[DFT (PBEsol)] fluorite-type cobalt disilicide (Fm-3m, #225), helium interstitial migration, path: the lowest for long-range travel (remark: it may have changed its form; not checked against measurements): migration barrier at -1% strain under uniaxial stress along [100] in the most favourable orientation = 3.195 eV